When strontium niobium titanium oxide (Sr₃Nb₂TiO₉) (P3̄m1, no. 164) is calculated with MACE-MPA-0 (machine-learned potential), the minimum optical phonon frequency ω_min at the Γ point (imaginary modes negative) is 64.68 cm^-1.
We ran PET-OMat-S (machine-learned potential) on tantalum titanium vanadium carbide (Ta₂TiVC₃) (Cm, no. 8) and found that its minimum optical phonon frequency ω_min at the Γ point (imaginary modes negative) is 140.4 cm^-1.
We ran MACE-MPA-0 (machine-learned potential) on TaRhCo4 (F-43m) and found that its minimum optical phonon frequency ω_min at the Γ point (imaginary modes negative) is 96.58 cm^-1.
We ran MACE-MPA-0 (machine-learned potential) on Ti₅WIr₄ intermetallic (P4/mmm, no. 123) and found that its minimum optical phonon frequency ω_min at the Γ point (imaginary modes negative) is 48.73 cm^-1.
We ran PET-OMat-S (machine-learned potential) on LaLuNi₄Ga₂ intermetallic (P6̄m2, no. 187) and found that its minimum optical phonon frequency ω_min at the Γ point (imaginary modes negative) is 64.69 cm^-1.
When Co₂NiIn intermetallic (P4/mmm, no. 123) is calculated with PBEsol, the minimum optical phonon frequency ω_min at the Γ point (imaginary modes negative) is 94.80 cm^-1.
When CH6F6N3As (R-3m) (at 1.5 GPa) is calculated with r²SCAN+D3(BJ), the minimum optical phonon frequency ω_min at the Γ point (imaginary modes negative) is 65.10 cm^-1.
We ran PBEsol on Rh6AgCu (C2/m) and found that its minimum optical phonon frequency ω_min at the Γ point (imaginary modes negative) is 118.8 cm^-1.
We ran PET-OMat-S (machine-learned potential) on TiRhAgAl intermetallic (I4̄m2, no. 119) and found that its minimum optical phonon frequency ω_min at the Γ point (imaginary modes negative) is 102.7 cm^-1.
We ran PET-OMAD-S (machine-learned potential) on Mo2P (I4/mcm) and found that its minimum optical phonon frequency ω_min at the Γ point (imaginary modes negative) is 144.3 cm^-1.
When Ir₂PtAl₃ intermetallic (Cmmm, no. 65) is calculated with PBEsol, the minimum optical phonon frequency ω_min at the Γ point (imaginary modes negative) is 88.12 cm^-1.
We ran PET-MAD-S 1.6 (machine-learned potential) on tungsten aluminum sulfide (WAlS₄) (C2/m, no. 12) and found that its minimum optical phonon frequency ω_min at the Γ point (imaginary modes negative) is 88.27 cm^-1.
We ran PET-OMat-S (machine-learned potential) on Y2IrCu3 (R-3m) and found that its minimum optical phonon frequency ω_min at the Γ point (imaginary modes negative) is 97.36 cm^-1.
When titanium platinum germanide (TiPt₆Ge₆) (P6/mmm, no. 191) is calculated with PET-OMat-S (machine-learned potential), the minimum optical phonon frequency ω_min at the Γ point (imaginary modes negative) is -79.44 cm^-1.
When BGaN₂ (P4̄m2, no. 115) is calculated with optB88-vdW, the minimum optical phonon frequency ω_min at the Γ point (imaginary modes negative) is 333.8 cm^-1.
We ran PBEsol on BaCaTaNbO6 (F-43m) and found that its minimum optical phonon frequency ω_min at the Γ point (imaginary modes negative) is -94.79 cm^-1.
When Co₄Ni₃Ag intermetallic (P2/m, no. 10) is calculated with EAM (force field), the minimum optical phonon frequency ω_min at the Γ point (imaginary modes negative) is 65.98 cm^-1.
We ran r²SCAN+D3(BJ) on antimony pentachloride (P2₁/c, no. 14) (at 1 GPa) and found that its minimum optical phonon frequency ω_min at the Γ point (imaginary modes negative) is 27.30 cm^-1.
When Ru6CoNi (Pm-3) is calculated with SevenNet-l3i5 (machine-learned potential), the minimum optical phonon frequency ω_min at the Γ point (imaginary modes negative) is -45.24 cm^-1.
We ran MACE-MPA-0 (machine-learned potential) on Ni₅Ag₃In₄ intermetallic (P3m1, no. 156) and found that its minimum optical phonon frequency ω_min at the Γ point (imaginary modes negative) is 34.65 cm^-1.
When ordered GeSe₀.₅S₁.₅ (Pmc2₁, no. 26) is calculated with PET-OMat-S (machine-learned potential), the minimum optical phonon frequency ω_min at the Γ point (imaginary modes negative) is -37.59 cm^-1.
When ordered Ta₀.₅Nb₀.₅Si (R3̄m, no. 166) is calculated with PET-MAD-S 1.6 (machine-learned potential), the minimum optical phonon frequency ω_min at the Γ point (imaginary modes negative) is 116.2 cm^-1.
We ran SevenNet-l3i5 (machine-learned potential) on Sr₂RhZn intermetallic (P2₁/m, no. 11) and found that its minimum optical phonon frequency ω_min at the Γ point (imaginary modes negative) is 40.62 cm^-1.
When ordered Mg₀.₅Cd₀.₅Cl (C2/m, no. 12) is calculated with vdW-DF-C09, the minimum optical phonon frequency ω_min at the Γ point (imaginary modes negative) is 39.17 cm^-1.
We ran r²SCAN on FeCo2InN (P4/mmm) (remark: doubtful) and found that its minimum optical phonon frequency ω_min at the Γ point (imaginary modes negative) is 122.9 cm^-1.
We ran HSE06 on MoPtAl intermetallic (Cmmm, no. 65) and found that its minimum optical phonon frequency ω_min at the Γ point (imaginary modes negative) is -68.74 cm^-1.
We ran PBEsol on ordered LuAs₀.₂₅P₀.₇₅ (Pm3̄m, no. 221) and found that its minimum optical phonon frequency ω_min at the Γ point (imaginary modes negative) is 81.54 cm^-1.
We ran MACE-MPA-0 (machine-learned potential) on Y₂Ti₂Rh₃ intermetallic (R3̄m, no. 166) and found that its minimum optical phonon frequency ω_min at the Γ point (imaginary modes negative) is 84.91 cm^-1.
When Nb₄FeIr₃ intermetallic (I4/mmm, no. 139) is calculated with PBEsol, the minimum optical phonon frequency ω_min at the Γ point (imaginary modes negative) is 91.92 cm^-1.
When magnesium zinc mercury sulfide (MgZn₃Hg₂S₆) (P1, no. 1) is calculated with PBEsol, the minimum optical phonon frequency ω_min at the Γ point (imaginary modes negative) is 37.57 cm^-1.
We ran PET-OMAD-S (machine-learned potential) on Ta₉Nb₂ intermetallic (C2/m, no. 12) and found that its minimum optical phonon frequency ω_min at the Γ point (imaginary modes negative) is 55.82 cm^-1.
We ran PET-OMat-S (machine-learned potential) on hafnium aluminum gallium nitride (Hf₆AlGaN) (F4̄3m, no. 216) and found that its minimum optical phonon frequency ω_min at the Γ point (imaginary modes negative) is 62.10 cm^-1.